At the HSE06 level, Mg2RuIn (space group P63/mmc) shows a theoretical bandgap of 0.00 eV.
At the HSE12 level, the (110) surface of FeRhPd (space group P4/nmm) (7.6 Å film) shows a theoretical bandgap of 0.00 eV.